* O6 Sc2 Sr3 (I4/mmm, tetragonal), biaxially strained by -2.4% in the (001) plane: HSE06+BSE binding energy of the lowest direct exciton 0.715 eV, refractive index at 589 nm with excitons 1.979
* Ba1 Sr1 Te2 (P4/mmm, tetragonal): PBEsol formation energy -1.7 eV/atom